First-principles data

Formula, Symmetry, Case, Theory, Remark, Result, measured
CrGe, "P2_13, #198", +1.5% biaxial strain parallel to (001), rev-vdW-DF2, -, density of states within about 0.2 eV of the Fermi level 1.009 states/eV per atom; spin polarisation near the Fermi level 40.03 %; largest spin moment on one atom 1.065 μB, -
MnHfO3, R-3, -, GGA-PBEsol, without LO-TO splitting, highest zone-center phonon 626 cm⁻¹, -
CdSiS3, "R-3, #148", -, MACE-MPA-0 (machine-learned potential), -, formation energy -0.44 eV per atom, -
rhombohedral WS2, -, -, rev-vdW-DF2, -, lattice constant a 3.174 Å; lattice constant c 18.53 Å; density 7.641 g/cm³; mean distance to the nearest neighbour 2.417 Å, "a = 3.16, c = 18.45 Å (3R), density 7.73 g/cm³ (3R)"
Mn7Al2, "P-3m1, #164", -, PET-OMat-S (machine-learned potential), -, bulk modulus 123 GPa, -
Sc2TiAlC, "P4/mmm, #123", -, r2SCAN meta-GGA, -, formation energy -0.69 eV per atom, -
LiMgIrSn, F-43m, -, revTPSS, -, formation energy -0.45 eV per atom, -
Co2HfSi2, "I4/mmm, #139", -2% biaxial strain parallel to (110), LAK, -, density of states within about 0.2 eV of the Fermi level 0.397 states/eV per atom, -
ordered Hg0.25Zn0.5Cd0.25S0.25Se0.75, "Cm, #8", +0.75% biaxial strain parallel to (001), r2SCANh, -, computed band gap 1.32 eV, -
BaAuSn, "P6_3/mmc, #194", -, HSEsol, -, lowest optical phonon at the zone centre (negative if imaginary) 35.05 cm⁻¹, -
Mg3ZrIr4, "P4/mmm, #123", -, GGA-PBEsol, -, phonon-limited resistivity at 300 K 4.8 μΩ cm, -
CsRbSrSe2O8, R3m, -, SCAN, doubtful: it includes the strain energy of another functional's geometry, energy of mixing from Rb2SrSe2O8 and Cs2SrSe2O8 in the R-3m structure 4.485 meV/atom, -
Mg2Nb2S7, "C2/m, #12", -, SevenNet-0 (machine-learned potential), without LO-TO splitting, highest zone-center phonon 487 cm⁻¹, -
ordered Zr0.5Ti0.5S3, "Pm, #6", +3.6% shear deformation between [010] and [001], PET-OMat-S+D3(BJ) (machine-learned potential), -, energy relative to the unstrained cell 2.089 meV/atom; shear stress 0.966 GPa, -
C49 ZrSi2, -, -1% biaxial strain parallel to (001), HSE06 hybrid DFT, without LO-TO splitting, highest zone-center phonon 454 cm⁻¹, -
SrPd2Sn2, "C2/m, #12", -, HSE06 hybrid DFT, -, computed band gap 0.00 eV, -
tetragonal SrRuO3, "I4/mcm, #140", -1% strain applied along the [001] axis, GGA-PBEsol, -, "density of states within about 0.2 eV of the Fermi level 0.559 states/eV per atom; spin polarisation near the Fermi level -16.59 %; largest spin moment on one atom 0.907 μB; energy relative to the unstrained cell 1.114 meV/atom; uniaxial stress, positive in tension -2.415 GPa", "unstrained SrRuO3 (perovskite, Pnma): ordered moment 1.4 μB (for Ru, neutron diffraction)"
Ca8Pd3Au, P422, -, MACE-MPA-0 (machine-learned potential), -, elastic constant C44 12.84 GPa; Poisson's ratio (Hill average) 0.289; longitudinal speed of sound in a polycrystal 3.679 km/s; transverse speed of sound in a polycrystal 2.003 km/s; elastic Debye temperature 217.5 K, -
Lu2YAlO6, R-3, -, PET-MAD-S 1.6+D3(BJ) (machine-learned potential), -, bulk modulus 145 GPa, -
ordered Cd0.4Hg0.4Zn0.2S, "R3m, #160", -, r2SCAN+D3(BJ)-ATM+SOC, -, formation energy -0.64 eV per atom, -
Tl3SbS3, "R3m, #160", -, DFT-LDA, -, computed band gap 0.92 eV, band gap 1.48 eV (direct)
Fe3GaAl2, P4/mmm, -1.2% biaxial strain in the (001) plane, PBEsol+SOC, -, magnetic moment 0.34 μB per atom, -
ZrMoW4, F-43m, -, OFR2, -, density of states within about 0.2 eV of the Fermi level 1.116 states/eV per atom, -
Ag2HgSiSe4, "I-42m, #121", -, HSE06 hybrid DFT, -, computed band gap 0.91 eV, -